First-principles data

Br$_4$Li$_2$Mg (Cmmm) by r2SCAN+rVV10 → K$_0$ 25 GPa
BeCo$_2$FeSi$_2$ (Cmmm) by r2SCAN meta-GGA → K$_0$ 243 GPa
Al$_3$C$_4$ScSi (P3m1) by r2SCAN meta-GGA → K$_0$ 181 GPa
Ni4Zn3Ge (C2/m) by r2SCAN meta-GGA → K$_0$ 170 GPa